Cs₃SnTe₃ [C2/c, monoclinic] by r2SCAN+rVV10 => occupied Te 5s band center relative to the valence band maximum -9.89 eV, Te 5p electron count per atom (filled states) 4.9, occupied Te 5p band center relative to the valence band maximum -1.09 eV
K₂CaSn₂S₄ [C2/m, monoclinic] by r2SCAN+rVV10 => occupied S 3p band center relative to the valence band maximum -2.63 eV
Cs₅U₂S₄ICl₈ [Immm, orthorhombic] by r2SCAN+rVV10 => occupied S 3p band center relative to the valence band maximum -3.46 eV, I 5p electron count per atom (filled states) 5.7, occupied I 5p band center relative to the valence band maximum -1.66 eV, Cl 3p electron count per atom (filled states) 5.5, occupied Cl 3p band center relative to the valence band maximum -3.19 eV
Li₈NpTe₆ [R3̄, rhombohedral] by r2SCAN+rVV10 => occupied Te 5p band center relative to the valence band maximum -1.33 eV
Rb₂CeI₆ [P2₁/c, monoclinic] by r2SCAN+rVV10 => occupied I 5p band center relative to the valence band maximum -1.01 eV
GeVI₄ [C2/m, monoclinic] by r2SCAN+U+rVV10 => occupied I 5p band center relative to the valence band maximum -2.75 eV
Cs2Tl2MnCl6 [C2/m] by r2SCAN+U+rVV10 => occupied Mn 3d band center relative to the valence band maximum -2.79 eV, Cl 3p electron count per atom (filled states) 5.6, occupied Cl 3p band center relative to the valence band maximum -2.05 eV
YAuTe2 [Cm] by r2SCAN+rVV10 => occupied Te 5p band center relative to the valence band maximum -3.01 eV
Na₃Mn₂US₆ [C2/m, monoclinic] by r2SCAN => occupied S 3p band center relative to the valence band maximum -2.51 eV
RbGaBr4 [Pnma] by r2SCAN+rVV10 => occupied Br 4p band center relative to the valence band maximum -1.14 eV
Ba₂CaNpS₆ [P2₁/c, monoclinic] by r2SCAN+rVV10 => occupied S 3p band center relative to the valence band maximum -1.48 eV
TlZnInSe3 [P21/m] by r2SCAN+rVV10 => occupied In 5s band center relative to the valence band maximum -5.71 eV, In 5p electron count per atom (filled states) 1.6, Se 4p electron count per atom (filled states) 4.7, occupied Se 4p band center relative to the valence band maximum -2.27 eV
KSnCl₃ [Pnma, orthorhombic] by r2SCAN+rVV10 => occupied Cl 3p band center relative to the valence band maximum -2.26 eV
K₂PuSnS₄ [P2/m, monoclinic] by r2SCAN+rVV10 => occupied Sn 5s band center relative to the valence band maximum -5.12 eV, Sn 5p electron count per atom (filled states) 1.6, S 3p electron count per atom (filled states) 4.7, occupied S 3p band center relative to the valence band maximum -2.67 eV
Cs₂AgCeBr₆ [Fm3̄m, cubic] by r2SCAN+U => occupied Ce 4f band center relative to the valence band maximum -0.15 eV, Br 4p electron count per atom (filled states) 5.5, occupied Br 4p band center relative to the valence band maximum -2.48 eV
RbSrSbS4 [P21/m] by r2SCAN+rVV10 => occupied S 3p band center relative to the valence band maximum -1.52 eV
Bi₂S₂BrCl [Pmm2, orthorhombic] by r2SCAN+rVV10 => occupied Br 4p band center relative to the valence band maximum -1.88 eV, Cl 3p electron count per atom (filled states) 5.5, occupied Cl 3p band center relative to the valence band maximum -2.37 eV
CuAlI2Cl2 [C2] by r2SCAN+rVV10 => occupied Cl 3p band center relative to the valence band maximum -4.12 eV
RbTlTe [Pnma, orthorhombic] by r2SCAN+rVV10 => occupied Te 5s band center relative to the valence band maximum -10.45 eV, Te 5p electron count per atom (filled states) 4.7, occupied Te 5p band center relative to the valence band maximum -1.82 eV
CsNd₂CuSe₄ [Cmcm, orthorhombic] by r2SCAN+rVV10 => occupied Se 4p band center relative to the valence band maximum -2.56 eV
Cs₃Li₂PuBr₉ [P3̄m1, trigonal] by r2SCAN+U => occupied Br 4p band center relative to the valence band maximum -1.45 eV
RbCu₂ZrCl₈ [P1̄, triclinic] by r2SCAN+U+rVV10 => occupied Cl 3p band center relative to the valence band maximum -2.71 eV
C₁₇H₁₂Br₂S₅ [P1̄, triclinic] by r2SCAN+rVV10 => occupied Br 4p band center relative to the valence band maximum -3.02 eV
Cd₂SiAs₄ [Pnma, orthorhombic] by r2SCAN => occupied As 4p band center relative to the valence band maximum -3.37 eV